Calculated properties

1. rutile SnO2 (space group P42/mnm), vacancy of O, charge +1, spin 1/2, about C2v symmetry: r2SCAN on HSE06 geometries net spin on all the O atoms 0.50 electrons, net spin on all the Sn atoms 0.50 electrons
2. diamond cubic Si, Gd at a substitutional site: DD-RSH-CAM (remark: not converged with the cell's size; a charge may not be stable; unreliable, as a larger cell changes the relaxation energy greatly; this method missed its lab check on levels) mean phonon energy (hole capture at charge -1) 24 meV